Simulation summary

Measurements on unstrained MgSO4 (phase not stated) find a refractive index of 1.56 (293 K). When magnesium sulfate in Pmn21 (on the lattice of CdSO4) is calculated with HSE06+BSE, the exciton binding energy (lowest direct state) is 1.365 eV and the index of refraction at 589 nm (excitons included) is 1.639.
When molybdenum dichloride dioxide in Pmc21 is calculated with HSE06+BSE, the exciton binding energy (lowest direct state) is 1.272 eV.
As measured, unstrained CaO (cubic, Fm-3m) has a refractive index of 1.837 (293 K). When rock salt calcium oxide in Fm-3m (+2% biaxial strain in the (110) plane, other dimensions held) is calculated with HSE06+BSE, the exciton binding energy (lowest direct state) is 0.495 eV, the lowest bright exciton energy is 5.094 eV and the index of refraction at 589 nm (excitons included) is 2.024.
When Mg3Nb2O8 in C2/m (-4.5% uniaxial strain along [001]) is calculated with HSE06+BSE, the exciton binding energy (lowest direct state) is 1.613 eV, the lowest bright exciton energy is 4.826 eV and the index of refraction at 589 nm (excitons included) is 1.971.
We ran HSE06+BSE on AuC4N3 in Ima2 and found that its exciton binding energy (lowest direct state) is 1.430 eV, its lowest bright exciton energy is 3.204 eV and its index of refraction at 589 nm (excitons included) is 2.239.
We ran HSE06+BSE on K3NbO4 in Imm2 (on the lattice of Tl3NbO4) and found that its exciton binding energy (lowest direct state) is 1.115 eV and its index of refraction at 589 nm (excitons included) is 1.714.
We ran HSE06+BSE on AuGeTaO5 in C2/c and found that its exciton binding energy (lowest direct state) is 0.650 eV and its lowest bright exciton energy is 2.538 eV.
When HgPbF6 in R-3 is calculated with HSE06+BSE, the exciton binding energy (lowest direct state) is 0.836 eV.
When hafnium tetrafluoride in Fdd2 is calculated with HSE06+BSE, the exciton binding energy (lowest direct state) is 3.771 eV, the lowest bright exciton energy is 7.325 eV and the index of refraction at 589 nm (excitons included) is 1.523.
When SrMgC2O6 in R-3 (-2% biaxial strain in the (0001) plane) is calculated with HSE06+BSE, the exciton binding energy (lowest direct state) is 3.231 eV, the lowest bright exciton energy is 5.679 eV and the index of refraction at 589 nm (excitons included) is 1.704.
When TlInMo2O8 in P-3m1 is calculated with HSE06+BSE, the exciton binding energy (lowest direct state) is 2.176 eV, the lowest bright exciton energy is 4.122 eV and the index of refraction at 589 nm (excitons included) is 1.933.
We ran HSE06+BSE on SrPbS2O8 in P-3m1 and found that its exciton binding energy (lowest direct state) is 1.211 eV, its lowest bright exciton energy is 4.440 eV and its index of refraction at 589 nm (excitons included) is 1.822.